Computed values

Compound  System  Theory  Result
intermediate formed during Ge–Si scission of GeH2(SiH3)-SiH3 (SiGe model cluster) by OH⁻ in water  2 further explicit waters, etchant at 1 mol/L, direct path with no adduct; at this point: with the bond broken and a new group on the center  ωB97M-V/SMD//B3LYP-D4  IAO partial charge of the central Ge 0.64 e; IAO charge on the leaving Si -0.29 e; Wiberg bond order of the new Ge–O bond 0.73
transition state 2 for oxidative attack of aqueous H2O2 on the Ge-Si bond of the SiGe model cluster Ge(OH)F2-SiH3  3 further explicit waters, etchant at 1 mol/L, multistep oxidation; at this point: H transfer  ωB97M-V/SMD//B3LYP-D4  IAO partial charge of the central Ge 0.97 e; IAO charge on the leaving Si 1.02 e
second transition state in the aqueous cleavage of the Ge-Ge bond of GeH3-GeH3 (a cluster model of germanium) by water (helped by H3PO4)  3 further explicit waters, etchant at 1 mol/L, direct path with no adduct; at this point: 2 H transfers  ωB97M-V/SMD//B3LYP-D4  IAO partial charge of the central Ge 0.84 e; IAO charge on the leaving Ge -0.18 e
third transition state in the aqueous cleavage of the Ge-Ge bond of Ge(OGeH3)2(GeH3)-GeH3 (a cluster model of germanium under its native oxide) by HF2⁻  3 further explicit waters, etchant at 1 mol/L, direct path with no adduct; at this point: H transfer  ωB97M-V/SMD//B3LYP-D4  IAO partial charge of the central Ge 1.39 e; IAO charge on the leaving Ge -0.20 e